Formula & Space group & Theory & ν of the strongest IR band [cm⁻¹] & Integrated IR intensity (strongest peak) [km/mol] & Infrared intensity sum [km/mol] & max. polar LO freq. [cm⁻¹] \\
\hline
orthorhombic K$_{2}$FeF$_{5}$ & Pnma & r2SCAN+U and HSE06 & 482 & 342 & 1870 & 582 \\
SrMgH4 & Cmc21 & r2SCAN & 656 & 2784 & 11558 & 1444 \\